DFT results

Crystal, Symmetry, System, Method, Remark, Result
Mg₂Cd₂HgTe₅, C2, "neutral Hg antisite on the Cd site, 30-atom cell, from the pure elements", r²SCAN+D3(BJ)-ATM+SOC, doubtful: it includes the strain energy of another functional's geometry, formation energy 0.68 eV
TiMoAlC, P6₃mc, "neutral Mo vacancy, 32-atom cell, from the pure elements", LDA, doubtful: it includes the strain energy of another functional's geometry, formation energy 3.82 eV
CsPO₃, Pnma, -, r2SCAN, -, cell length a 4.587 Å; b-axis length 6.524 Å; lattice parameter c 13.28 Å
MnAl₆, Cmcm, "substitutional Li impurity at the Al site (site 1 of 3), 1 in 24", PBEsol, -, energy of substitution 0.57 eV